trigonal ZrSnTe₄ (zirconium tin telluride) (P3m1, #156) was studied in r²SCAN+rVV10, where its calculated band gap Eg equals 0.00 eV.

Within HISS+SOC, foordite (tin niobate) is found to have a calculated band gap Eg of 2.92 eV. In experiments on it, the optical gap is 2.3 eV (powder, diffuse reflectance).

rhombohedral AuCuF₆ (gold copper fluoride) (R-3, #148) was studied in r²SCAN, where its minimum optical phonon frequency ω_min at the Γ point (imaginary modes negative) equals 78.79 1/cm.

Within LDA, Ta2Mo3VC3 (P3m1) is found to have an average volume per atom of 12.2 Å3/atom.

orthorhombic GaAlAs₂ (gallium aluminum arsenide) (Pmm2, #25) was studied in GGA-PBEsol, where its average volume per atom equals 22.8 Å3/atom.

monoclinic GeFBr (C2/m, #12) was studied in rVV10, where its minimum optical phonon frequency ω_min at the Γ point (imaginary modes negative) equals 40.37 1/cm.

Within optPBE-vdW, triclinic intermetallic HfScAu₈Zn₂ (P-1, #2) is found to have an average DOS within approximately ±0.4 eV of the Fermi level of 0.360 states/eV per atom.

Within PET-MAD-S 1.6 (machine-learned potential), LaYPtRh (Amm2) is found to have a shear modulus (VRH average) of 24.78 GPa, an E_VRH of 66.99 GPa, a Voigt-Reuss-Hill Poisson ratio ν_VRH of 0.352, a polycrystalline longitudinal elastic wave velocity vl of 3.368 km s⁻¹, a transverse elastic wave velocity in the polycrystal of 1.611 km s⁻¹ and an elastic Debye temperature θD of 190.1 K.

Cd3Sc3As3Se2S (Cm) was studied in evGW@r²SCAN, where its calculated band gap Eg equals 2.56 eV.

Within HSE, orthorhombic molybdenum boron carbide (Amm2, #38) (remark: without LO-TO splitting) is found to have a highest phonon wavenumber at q = 0 (without LO–TO splitting) of 609 1/cm.

hexagonal PtSn was studied in SOGGA, where its average DOS within approximately ±0.2 eV of the Fermi level equals 0.356 states/eV per atom and its average electron speed at the Fermi level equals 9.874 10⁵ m/s.

Within AK13, trigonal MgCd₂Zn₅Te₈ (magnesium cadmium zinc telluride) (P3m1, #156) is found to have an electron band mass of 0.20 m_0.

monoclinic GeSn₃O₈ (C2/m, #12) (at the lattice parameters of HfSn₃O₈) was studied in r²SCAN, where its calculated band gap Eg equals 0.91 eV.

rhombohedral KVCl₆ (potassium vanadium chloride) (R-3, #148) was studied in AM05 (remark: doubtful: it relaxed to a cell whose proportions differ from the given one's by over 8%), where its average volume per atom equals 31.6 Å3/atom.

Within r²SCAN, orthorhombic NaPtPS₂O₂ (Ima2, #46) is found to have a static dielectric constant κ of 6.2.

Within rVV10, orthorhombic BaSrAu₂Ga₂Sn₄ (Amm2, #38) (remark: doubtful: it includes the strain energy of another functional's geometry) is found to have a formation enthalpy of -0.50 eV atom⁻¹.